Simulation summary

DFT (PBE) gives Cs$_2$AuInI$_6$ (space group P4/mmm) an electronic DOS in a window of about ±0.2 eV centered on the Fermi energy of 0.125 states/eV per atom. DFT (PBE) predicts that Ta2WC3 (space group C2/m) (at 10 GPa) has a calculated E$_g$ of 0.00 eV.